Calculations on a nanosheet of Sn$_{3}$MgO$_{4}$ (both in-plane lattice constants changed by +1.5%) with RPBE+D3(BJ) (remark: doubtful) yield an electron affinity (EA) of 1.9 eV.